Computed values

a Ca(111) coating on Li$_3$PO$_4$(110) was studied in r2SCAN+rVV10 with HSE06 band edges, where its electron barrier equals 2.44 eV. Within r2SCAN+rVV10 with HSE06 band edges, a ZrRu(100)/TiS$_3$(001) stack (remark: this method failed a lab check: a barrier's change between two metals on one substrate) is found to have an electron barrier of -0.02 eV and a hole barrier of 1.11 eV. Within r²SCAN, arsenic replacing silicon at the interface between WSi$_2$(110) and Si(001) (1.12×10¹⁴ per cm²) (remark: a nearly equal site gives another shift; an idealized interface; this method failed its lab check) is found to have an electron barrier of 0.38 eV and a hole barrier of 0.40 eV. a CuPd(110) coating on MgO(001) was studied in r2SCAN+rVV10 with HSE06 band edges, where its electron barrier equals 3.74 eV. Within r2SCAN with HSE06 band edges, a Pt$_2$Ga$_3$ contact on Ge(100) (remark: this method failed its lab check) is found to have an electron barrier of 0.74 eV and a hole barrier of -0.09 eV. Within r2SCAN+rVV10 with HSE06 band edges, a WTe$_2$(001)/NaI(110) stack (remark: this method failed a lab check: a barrier's change between two metals on one substrate) is found to have an electron barrier of 2.86 eV and a hole barrier of 1.61 eV. an Os(0001)/NaScO$_2$(0001) stack was studied in r2SCAN+rVV10 with HSE06 band edges (remark: this method failed a lab check: a barrier's change between two metals on one substrate), where its electron barrier equals 4.99 eV and its hole barrier equals 0.80 eV. monolayer h-BN on CoSi2(110) was studied in r2SCAN+rVV10 with HSE06 band edges, where its electron barrier equals 3.487 eV and its hole barrier equals 2.134 eV. Within r2SCAN with HSE06 band edges, a WGe$_2$ contact on SiGe(110) is found to have an electron barrier of 0.73 eV and a hole barrier of 0.31 eV. Within r2SCAN with HSE06 band edges, Fe3Si on AlN(000-1) (remark: this method failed its lab check) is found to have an electron barrier of 2.26 eV and a hole barrier of 3.35 eV. the monolayer PtSe$_2$/TiSe$_2$ interface was studied in r2SCAN+rVV10 with HSE06 band edges (remark: this method failed a lab check: a barrier's change between two contacts, against spectra), where its electron barrier equals 1.234 eV and its hole barrier equals 0.507 eV. the monolayer MoSe$_2$/Mo(111) interface was studied in r2SCAN+rVV10 with HSE06 band edges (remark: this method failed a lab check: a barrier's change between two contacts, against spectra), where its electron barrier equals 0.756 eV and its hole barrier equals 1.049 eV. Zr2Si on O-terminated diamond(001) was studied in r2SCAN with HSE06 band edges (remark: this method failed its lab check), where its electron barrier equals 3.08 eV and its hole barrier equals 2.21 eV. a Zr$_2$Ga contact on GaN(0001) was studied in r2SCAN with HSE06 band edges (remark: this method failed its lab check), where its electron barrier equals -0.18 eV and its hole barrier equals 3.33 eV. Within r2SCAN+rVV10 with HSE06 band edges, a Nb$_3$Au(110)/Rb$_3$AuO(110) stack (remark: this method failed a lab check: a barrier's change between two metals on one substrate) is found to have an electron barrier of -0.21 eV and a hole barrier of 1.19 eV. a CoSi contact on Si(100), with segregated Ba was studied in r2SCAN with HSE06 band edges (remark: this method failed its lab check), where its electron barrier equals 0.36 eV and its hole barrier equals 0.76 eV. Within r2SCAN+rVV10 with HSE06 band edges, Fm-3m ZrN(100) on Pnma AlO2H(100) (remark: this method failed a lab check: a barrier's change between two metals on one substrate) is found to have an electron barrier of 1.98 eV and a hole barrier of 5.87 eV. a Rh(001) coating on ZnWO$_4$(010) was studied in r2SCAN+rVV10 with HSE06 band edges, where its electron barrier equals 0.89 eV. Within r2SCAN with HSE06 band edges, a HfPd$_3$ contact on In$_2$AsP(001) (remark: this method failed its lab check) is found to have an electron barrier of 0.06 eV and a hole barrier of 0.69 eV. Within r2SCAN+rVV10 with HSE06 band edges, a Fe(110) coating on CaZrO$_3$(001) is found to have an electron barrier of 1.43 eV. Within r2SCAN with HSE06 band edges, a ScPd$_3$ contact on GaN(000$\bar{1}$) (remark: this method failed its lab check) is found to have an electron barrier of -0.29 eV and a hole barrier of 3.44 eV. Within r2SCAN with HSE06 band edges, MoNi4 on GaAs(001) (remark: this method failed its lab check) is found to have an electron barrier of 0.74 eV and a hole barrier of 0.48 eV. Within r2SCAN with hybrid band edges, a film of a-Ta$_{0.5}$Ti$_{0.5}$O$_{1.64}$N$_{0.41}$ on GaN (remark: a learned potential made the glass; this method failed a lab check: barrier for electrons) is found to have an electron barrier of 0.455 eV. a Sc$_3$CoC$_4$ contact on Ge(111) was studied in r2SCAN with HSE06 band edges (remark: this method failed its lab check), where its electron barrier equals 0.47 eV and its hole barrier equals 0.18 eV.